First-principles data

At the HSE06 level, Sr$_{2}$Cu$_{2}$ZnO$_{2}$S$_{2}$(101) surface (I4/mmm) (S-terminated, with Cu beneath, from the bulk band edges) shows a CBM depth below vacuum of 2.27 eV.